[r²SCAN shifted to the HSE06 gap] monoclinic Sr(IO3)2·H2O (C2/c): refractive index extrapolated to infinite wavelength = 1.87, ε_∞ = 3.49, refractive index n (λ = 589 nm) = 1.91, birefringence in the long-wavelength limit = 0.122, birefringence at 589 nm = 0.134, ν_d = 31
[r2SCAN] tetragonal Zr5Fe4Ag (P4/mmm): d_NN(Zr–Fe) = 2.73 Å, d_NN(Zr–Ag) = 3.04 Å
[r2SCAN] orthorhombic ScAmO3 (Pnma): d_NN(Sc–O) = 2.08 Å, d_NN(Am–O) = 2.31 Å
[r2SCAN] monoclinic BaYAgS3 (C2/m): r2SCAN gap without SOC = 1.23 eV